Computed values

DFT-HSE06 run on Ti₂VAu [Ama2] finished: ΔHf = -0.26 eV atom⁻¹
DFT-r2SCAN run on La2Cu2S5 [P42/m] finished: volume per atom = 22.2 Å^3/atom